Computed values

crystal & space group & case & method & remark & energy relative to the unstrained cell [meV/atom] \\
\hline
C1 Cu2 O1 V6 & #123 & +3% biaxial strain in the (001) plane, other dimensions held & PBE & doubtful & 28.02 \\
AuInSn2 & P4mm & +0.5% biaxial strain in the (001) plane & PBEsol & doubtful & 0.307 \\